Al$_3$Hf$_4$ (P6/mmm), r2SCAN structure | r2SCAN with spin–orbit coupling | ballistic conductance per unit area across the (0001) plane 0.460 ×10¹⁵ S/m² | ballistic conductance per unit area across the (10$\bar{1}$0) plane 0.219 ×10¹⁵ S/m² | ballistic conductance per unit area across the (11$\bar{2}$0) plane 0.223 ×10¹⁵ S/m² | ballistic conductance per unit area across the (10$\bar{1}$1) plane 0.372 ×10¹⁵ S/m²
Ni$_2$PSn (Pnma), r2SCAN structure, axes b < c < a | PBEsol | ballistic conductance per unit area across the (001) plane 0.344 ×10¹⁵ S/m² | ballistic conductance per unit area across the (100) plane 0.397 ×10¹⁵ S/m² | ballistic conductance per unit area across the (010) plane 0.627 ×10¹⁵ S/m² | ballistic conductance per unit area across the (110) plane 0.634 ×10¹⁵ S/m² | ballistic conductance per unit area across the (101) plane 0.358 ×10¹⁵ S/m² | ballistic conductance per unit area across the (011) plane 0.577 ×10¹⁵ S/m²
B$_2$Rh$_6$Sn$_5$ (P$\bar{6}$2m), r2SCAN structure | PBEsol | ballistic conductance per unit area across the (0001) plane 0.338 ×10¹⁵ S/m² | ballistic conductance per unit area across the (10$\bar{1}$0) plane 0.314 ×10¹⁵ S/m² | ballistic conductance per unit area across the (11$\bar{2}$0) plane 0.321 ×10¹⁵ S/m² | ballistic conductance per unit area across the (10$\bar{1}$1) plane 0.323 ×10¹⁵ S/m²
Heusler Cu2ZrAl (Fm-3m), r2SCAN structure | HSE06 | ballistic conductance per unit area across the (001) plane 0.559 ×10¹⁵ S/m² | ballistic conductance per unit area across the (110) plane 0.599 ×10¹⁵ S/m² | ballistic conductance per unit area across the (111) plane 0.635 ×10¹⁵ S/m²
potassium (Cmcm), r2SCAN structure, axes a < b < c | r2SCAN (remark: in the main functional it relaxed into a higher symmetry) | ballistic conductance per unit area across the (111) plane 0.326 ×10¹⁵ S/m²
B$_2$NiTa (Pnma), r2SCAN structure, axes b < a < c | r2SCAN with spin–orbit coupling | ballistic conductance per unit area across the (001) plane 0.186 ×10¹⁵ S/m² | ballistic conductance per unit area across the (100) plane 0.428 ×10¹⁵ S/m² | ballistic conductance per unit area across the (010) plane 0.335 ×10¹⁵ S/m² | ballistic conductance per unit area across the (110) plane 0.337 ×10¹⁵ S/m² | ballistic conductance per unit area across the (101) plane 0.366 ×10¹⁵ S/m² | ballistic conductance per unit area across the (011) plane 0.321 ×10¹⁵ S/m²
Ba (Fm-3m), r2SCAN structure | LAK (remark: the lattice has imaginary phonons at 295 K in one or more functionals) | ballistic conductance per unit area across the (001) plane 0.102 ×10¹⁵ S/m² | ballistic conductance per unit area across the (110) plane 0.0995 ×10¹⁵ S/m² | ballistic conductance per unit area across the (111) plane 0.0943 ×10¹⁵ S/m²
PdSn3 (Cmce), r2SCAN structure, axes b < c < a | r2SCAN with spin–orbit coupling | ballistic conductance per unit area across the (001) plane 0.350 ×10¹⁵ S/m² | ballistic conductance per unit area across the (100) plane 0.374 ×10¹⁵ S/m² | ballistic conductance per unit area across the (010) plane 0.381 ×10¹⁵ S/m² | ballistic conductance per unit area across the (110) plane 0.400 ×10¹⁵ S/m² | ballistic conductance per unit area across the (101) plane 0.371 ×10¹⁵ S/m² | ballistic conductance per unit area across the (011) plane 0.368 ×10¹⁵ S/m²
beta-PdZn (P4/mmm) | RPBE (remark: not checked against measurements) | ballistic conductance per unit area across the (001) plane 0.881 ×10¹⁵ S/m² | ballistic conductance per unit area across the (100) plane 0.600 ×10¹⁵ S/m² | ballistic conductance per unit area across the (110) plane 0.510 ×10¹⁵ S/m² | ballistic conductance per unit area across the (101) plane 0.664 ×10¹⁵ S/m² | ballistic conductance per unit area across the (111) plane 0.630 ×10¹⁵ S/m² | direction-averaged specific Sharvin conductance 0.654 ×10¹⁵ S/m²
orthorhombic dinickel silicide | HSE06 (remark: not checked against measurements) | ballistic conductance per unit area across the (001) plane 0.574 ×10¹⁵ S/m² | ballistic conductance per unit area across the (100) plane 0.653 ×10¹⁵ S/m² | ballistic conductance per unit area across the (010) plane 0.601 ×10¹⁵ S/m² | ballistic conductance per unit area across the (110) plane 0.645 ×10¹⁵ S/m² | ballistic conductance per unit area across the (101) plane 0.658 ×10¹⁵ S/m² | ballistic conductance per unit area across the (011) plane 0.597 ×10¹⁵ S/m²
Al$_2$LiPt (Fm$\bar{3}$m), r2SCAN structure | LAK | ballistic conductance per unit area across the (001) plane 0.680 ×10¹⁵ S/m² | ballistic conductance per unit area across the (110) plane 0.688 ×10¹⁵ S/m² | ballistic conductance per unit area across the (111) plane 0.722 ×10¹⁵ S/m²
BaPd$_2$Sb$_2$ (I4/mmm), r2SCAN structure | LAK (remark: without dispersion, so weakly bound layers or chains may lie too far apart) | ballistic conductance per unit area across the (001) plane 0.536 ×10¹⁵ S/m² | ballistic conductance per unit area across the (100) plane 0.442 ×10¹⁵ S/m² | ballistic conductance per unit area across the (110) plane 0.431 ×10¹⁵ S/m² | ballistic conductance per unit area across the (101) plane 0.460 ×10¹⁵ S/m² | ballistic conductance per unit area across the (111) plane 0.445 ×10¹⁵ S/m²
GaSnSr (P6$_3$/mmc), r2SCAN structure | HSE06 | ballistic conductance per unit area across the (0001) plane 0.125 ×10¹⁵ S/m² | ballistic conductance per unit area across the (10$\bar{1}$0) plane 0.0797 ×10¹⁵ S/m² | ballistic conductance per unit area across the (11$\bar{2}$0) plane 0.0792 ×10¹⁵ S/m² | ballistic conductance per unit area across the (10$\bar{1}$1) plane 0.0833 ×10¹⁵ S/m²
HgIn (R$\bar{3}$m), r2SCAN structure | LAK | ballistic conductance per unit area across the (0001) plane 0.967 ×10¹⁵ S/m² | ballistic conductance per unit area across the (10$\bar{1}$0) plane 0.857 ×10¹⁵ S/m² | ballistic conductance per unit area across the (11$\bar{2}$0) plane 0.836 ×10¹⁵ S/m² | ballistic conductance per unit area across the (10$\bar{1}$1) plane 0.870 ×10¹⁵ S/m²
ScPtZn (Cmcm), r2SCAN structure, axes a < c < b | HSE06 | ballistic conductance per unit area across the (111) plane 0.617 ×10¹⁵ S/m²
BiPdSe (P213), r2SCAN structure | r2SCAN with spin–orbit coupling | ballistic conductance per unit area across the (001) plane 0.285 ×10¹⁵ S/m² | ballistic conductance per unit area across the (110) plane 0.269 ×10¹⁵ S/m² | ballistic conductance per unit area across the (111) plane 0.272 ×10¹⁵ S/m²
L12 scandium trialuminide | PBEsol (remark: not checked against measurements) | ballistic conductance per unit area across the (001) plane 0.585 ×10¹⁵ S/m² | ballistic conductance per unit area across the (110) plane 0.577 ×10¹⁵ S/m² | ballistic conductance per unit area across the (111) plane 0.550 ×10¹⁵ S/m² | direction-averaged specific Sharvin conductance 0.574 ×10¹⁵ S/m²
dinickel germanide (P6$_3$/mmc), r2SCAN structure | PBEsol (remark: the lattice has imaginary phonons at 295 K in one or more functionals) | ballistic conductance per unit area across the (0001) plane 0.765 ×10¹⁵ S/m² | ballistic conductance per unit area across the (10$\bar{1}$0) plane 0.978 ×10¹⁵ S/m² | ballistic conductance per unit area across the (11$\bar{2}$0) plane 0.962 ×10¹⁵ S/m² | ballistic conductance per unit area across the (10$\bar{1}$1) plane 0.907 ×10¹⁵ S/m²
HfAu (P4/nmm), r2SCAN structure | PBEsol | ballistic conductance per unit area across the (001) plane 0.396 ×10¹⁵ S/m² | ballistic conductance per unit area across the (100) plane 0.584 ×10¹⁵ S/m² | ballistic conductance per unit area across the (110) plane 0.558 ×10¹⁵ S/m² | ballistic conductance per unit area across the (101) plane 0.559 ×10¹⁵ S/m² | ballistic conductance per unit area across the (111) plane 0.542 ×10¹⁵ S/m²
L12 Cu$_3$Pd (Pm$\bar{3}$m) | RPBE (remark: not checked against measurements) | ballistic conductance per unit area across the (001) plane 0.840 ×10¹⁵ S/m² | ballistic conductance per unit area across the (110) plane 0.908 ×10¹⁵ S/m² | ballistic conductance per unit area across the (111) plane 0.884 ×10¹⁵ S/m² | direction-averaged specific Sharvin conductance 0.878 ×10¹⁵ S/m²
LuPb$_3$ (Pm$\bar{3}$m), r2SCAN structure | r2SCAN | ballistic conductance per unit area across the (001) plane 0.764 ×10¹⁵ S/m² | ballistic conductance per unit area across the (110) plane 0.744 ×10¹⁵ S/m² | ballistic conductance per unit area across the (111) plane 0.742 ×10¹⁵ S/m²
Ni$_4$Sc$_3$Si$_4$ (Immm), r2SCAN structure, axes a < b < c | PBEsol | ballistic conductance per unit area across the (111) plane 0.403 ×10¹⁵ S/m²
B$_2$Ir$_5$Mg$_2$Ti (P4/mbm), r2SCAN structure | PBEsol | ballistic conductance per unit area across the (001) plane 0.446 ×10¹⁵ S/m² | ballistic conductance per unit area across the (100) plane 0.267 ×10¹⁵ S/m² | ballistic conductance per unit area across the (110) plane 0.253 ×10¹⁵ S/m² | ballistic conductance per unit area across the (101) plane 0.434 ×10¹⁵ S/m² | ballistic conductance per unit area across the (111) plane 0.428 ×10¹⁵ S/m²
Al$_3$Ir (P6$_3$/mmc), r2SCAN structure | r2SCAN with spin–orbit coupling | ballistic conductance per unit area across the (0001) plane 0.335 ×10¹⁵ S/m² | ballistic conductance per unit area across the (10$\bar{1}$0) plane 0.229 ×10¹⁵ S/m² | ballistic conductance per unit area across the (11$\bar{2}$0) plane 0.233 ×10¹⁵ S/m² | ballistic conductance per unit area across the (10$\bar{1}$1) plane 0.252 ×10¹⁵ S/m²
delta′-dititanium nitride, r2SCAN structure | r2SCAN | ballistic conductance per unit area across the (001) plane 0.334 ×10¹⁵ S/m² | ballistic conductance per unit area across the (100) plane 0.438 ×10¹⁵ S/m² | ballistic conductance per unit area across the (110) plane 0.467 ×10¹⁵ S/m² | ballistic conductance per unit area across the (101) plane 0.431 ×10¹⁵ S/m² | ballistic conductance per unit area across the (111) plane 0.456 ×10¹⁵ S/m²
Hf$_2$InPd$_2$ (P4/mbm), r2SCAN structure | HSE06 | ballistic conductance per unit area across the (001) plane 0.706 ×10¹⁵ S/m² | ballistic conductance per unit area across the (100) plane 0.275 ×10¹⁵ S/m² | ballistic conductance per unit area across the (110) plane 0.254 ×10¹⁵ S/m² | ballistic conductance per unit area across the (101) plane 0.654 ×10¹⁵ S/m² | ballistic conductance per unit area across the (111) plane 0.617 ×10¹⁵ S/m²
In$_4$Sr (I4/mmm), r2SCAN structure | r2SCAN with spin–orbit coupling | ballistic conductance per unit area across the (001) plane 0.146 ×10¹⁵ S/m² | ballistic conductance per unit area across the (100) plane 0.296 ×10¹⁵ S/m² | ballistic conductance per unit area across the (110) plane 0.284 ×10¹⁵ S/m² | ballistic conductance per unit area across the (101) plane 0.280 ×10¹⁵ S/m² | ballistic conductance per unit area across the (111) plane 0.276 ×10¹⁵ S/m²
Nb5N6 (P63/mcm), r2SCAN structure | LAK | ballistic conductance per unit area across the (0001) plane 0.448 ×10¹⁵ S/m² | ballistic conductance per unit area across the (10$\bar{1}$0) plane 0.360 ×10¹⁵ S/m² | ballistic conductance per unit area across the (11$\bar{2}$0) plane 0.361 ×10¹⁵ S/m² | ballistic conductance per unit area across the (10$\bar{1}$1) plane 0.396 ×10¹⁵ S/m²
LaNiGa2 (Cmmm), r2SCAN structure, axes a < c < b | r2SCAN | ballistic conductance per unit area across the (111) plane 0.642 ×10¹⁵ S/m²
B33 HfPt (Cmcm), r2SCAN structure, axes a < c < b | r2SCAN with spin–orbit coupling (remark: the lattice has imaginary phonons at 295 K in one or more functionals) | ballistic conductance per unit area across the (001) plane 0.356 ×10¹⁵ S/m² | ballistic conductance per unit area across the (100) plane 0.500 ×10¹⁵ S/m² | ballistic conductance per unit area across the (010) plane 0.352 ×10¹⁵ S/m² | ballistic conductance per unit area across the (110) plane 0.491 ×10¹⁵ S/m² | ballistic conductance per unit area across the (101) plane 0.485 ×10¹⁵ S/m² | ballistic conductance per unit area across the (011) plane 0.356 ×10¹⁵ S/m²
Ga$_4$Pt$_{13}$Y$_6$ (Im$\bar{3}$m), r2SCAN structure | r2SCAN | ballistic conductance per unit area across the (001) plane 0.245 ×10¹⁵ S/m² | ballistic conductance per unit area across the (110) plane 0.248 ×10¹⁵ S/m² | ballistic conductance per unit area across the (111) plane 0.252 ×10¹⁵ S/m²
buckhornite (AuBiPb$_2$S$_3$Te$_2$), r2SCAN structure, axes a < c < b | PBEsol (remark: without dispersion, so weakly bound layers or chains may lie too far apart) | ballistic conductance per unit area across the (111) plane 0.110 ×10¹⁵ S/m²